MS-B86bl gives monoclinic Ge2Si3C3 [Pm] a DOS within ~0.2 eV of E_F of 0.169 states/eV per atom.

rev-vdW-DF2 gives orthorhombic Nb6Mo2WPt3 [Immm] a calculated electronic band gap of 0.00 eV.

r²SCAN+rVV10 gives tetragonal TaVPd2 [P4mm] a calculated electronic band gap of 0.00 eV.

r²SCAN predicts that Mg3NSb [Pm-3m] (at 10 GPa) has a volume of 14.9 A^3/atom.

r²SCAN+rVV10 predicts that orthorhombic Hf3RuN4 [Cmmm] has an enthalpy of formation of -1.46 eV atom⁻¹.

vdW-DF-cx predicts that Zr2MoAu [P4/mmm] has an enthalpy of formation of -0.37 eV atom⁻¹.

r²SCAN predicts that monoclinic Cs2Te5 [C2/m] (on the lattice of Rb2Te5) has a calculated electronic band gap of 0.65 eV.

LDA (VWN) predicts that ZrTa2Mo [P4/mmm] has a DOS within ~0.2 eV of E_F of 1.229 states/eV per atom and a ⟨v_F⟩ of 3.871 10⁵ m/s.

AM05 gives monoclinic HfTiCN [P2/m] a volume of 10.7 A^3/atom.

r²SCAN gives orthorhombic ordered AlP0.5As0.5 [Pmc21] (+1% uniaxial strain along [100]) a cell parameter a of 3.973 Å, a lattice constant b of 6.787 Å, a unit cell dimension c of 6.453 Å, a volumetric mass density of 3.051 g/cm3, an average nearest-neighbor distance of 2.395 Å and a minimum distance from P to its nearest neighbors of 2.371 Å.

GGA-PBEsol predicts that rhombohedral Mg2Cd3S3Te2 [R3m] (+1.6% uniaxial strain along [11-20]) has a volume of 27.7 A^3/atom.

LDA predicts that PdInSn [P63mc] has a volume of 21.5 A^3/atom.

GGA-PBEsol predicts that cubic TaRuNiAl [F-43m] (remark: doubtful: the average over energy may be far from the value at the Fermi level itself, and can even change the other way) has a DOS within ~0.2 eV of E_F of 0.820 states/eV per atom.

r²SCAN gives hexagonal SrAl2P2 [P63/mmc] a bulk modulus K of 70 GPa.

GGA-PBEsol gives rhombohedral MgZn2In2O6 [R3m] (+2% biaxial strain in the (11-20) plane) a volume of 13.0 A^3/atom.

PET-MAD-S 1.6+D3(BJ) (machine-learned potential) gives monoclinic K2RbSc3Se6 [Cm] a lowest zone-center optical phonon frequency (negative if imaginary) of 80.69 cm-1.

r²SCAN gives RbMgP [P4/nmm] a directionally averaged hole effective mass (harmonic mean) of 0.766 m_e.

MACE-MPA-0 (machine-learned potential) gives tetragonal La4Pd3O8 [I4/mmm] (-0.8% biaxial strain in the (001) plane) (remark: without LO-TO splitting) a top zone-centre optical mode of 573 cm-1.

BLYP predicts that orthorhombic Ba2Au3Si [Pmm2] has an enthalpy of formation of -0.77 eV atom⁻¹.

GGA-PBEsol predicts that trigonal CdBeSSe [P3m1] has a calculated smallest direct gap of 1.675 eV.

r²SCAN+D4 predicts that Al3NP2 [P63mc] (at 7.5 GPa) has a calculated electronic band gap of 0.65 eV.

optB88-vdW predicts that CsRbSe2 [Pmc21] has an enthalpy of formation of -1.19 eV atom⁻¹.

r²SCAN gives AgAuGa2Se4 [P2/m] an electron effective mass m* of 0.88 m_e.

vdW-DF-C09 gives hexagonal Ti3Si5 [P-62m] a DOS within ~0.2 eV of E_F of 0.539 states/eV per atom.